Crystal & Space group & System & Functional & Remark & Result \\
\hline
Rb2B12H12 (rubidium dodecahydro-closo-dodecaborate) & Fm-3 & (110) slab, terminated by H (out of B2H3) over 2 H, B, B2H2 (out of B2H3) and B2H, from the bulk band edges & r2SCAN meta-GGA & - & conduction band minimum below the vacuum level 1.57 eV \\
Bi4CoAl7O18 & P2 & (100) surface, ending in Bi over AlO2, from the bulk band edges & HSE06 hybrid DFT & - & conduction band minimum below the vacuum level 1.86 eV \\
F6PdZn & R-3 & Pd vacancy & r²SCAN with HSE06 band edges & further charges may be stable & PL FWHM (300 K, hole capture, initial charge -1) 0.42 eV \\
orthorhombic samarium nickelate & - & - & r2SCAN meta-GGA & - & magnetic moment at the nickel sites with 4f moments omitted 0.96 Bohr magnetons \\